Simulation summary

With HSE06 on r2SCAN+rVV10 geometries, we obtain for a periodic (111) heterostructure of alternating SrTiO3 and SrZrO3 perovskite layers (3/1 cation-layer stacking, stress-free) (remark: not checked against measurements) an excess energy over a mechanical mixture of 0.75 perovskite SrTiO3 and 0.25 perovskite SrZrO3 of 63.5 meV per formula unit.